Calculated properties

Formula	Symmetry	Method	Magnetic moment per atom [Bohr magnetons per atom]
CoRh	P-6m2	r2SCAN	1.37
Mn3Ni12Ga	P4/mmm, tetragonal	r2SCAN	1.09
Rb3CeSc2Se6	C2/m, monoclinic	r²SCAN+rVV10	0.08
calcium manganite	R-3, rhombohedral	r²SCAN+U	0.00
Rb2KCeCl8	P-1, triclinic	r²SCAN+rVV10	0.08
YbU4N5	R-3m, rhombohedral	r2SCAN	0.04
Rb2PaI4Cl2	C2/m	r²SCAN+rVV10	0.11
NaFe2(SO3)2(OH)·H2O	P-1, triclinic	r²SCAN+U+rVV10	0.00
Zr2Fe	I4/mcm, tetragonal	r2SCAN	0.52
ordered Li3Mg0.2Cd0.8	P4/mmm, tetragonal	r2SCAN	0.05
NiRu2Ir9	P4/mmm	r2SCAN	0.05
KLiReF6	P-31c, trigonal	r2SCAN	0.33
Sr6In2P	P2_1/c, monoclinic	r2SCAN	0.10
Gd3YO6	R-3, rhombohedral	r2SCAN	0.00
Sc2MnRh3	Cmmm, orthorhombic	r2SCAN	0.76
V5NiRh4	Pmmm	r2SCAN	0.00
W2Fe3P	P6_3/mmc, hexagonal	r2SCAN	0.00
La2CuMnO6	C2/m, monoclinic	r²SCAN+U	0.00
Cr2RhIr5	Amm2, orthorhombic	r2SCAN	0.25
V4GeAsN2	P-6m2, hexagonal	r2SCAN	0.05
La2CoCu3	Pmm2	r2SCAN	0.00
Fe3Ir	Pmmn	r2SCAN	0.00
TiZnBi	I4/mmm, tetragonal	r2SCAN	0.10
MnPd3Zn2	Cmmm, orthorhombic	r2SCAN	0.00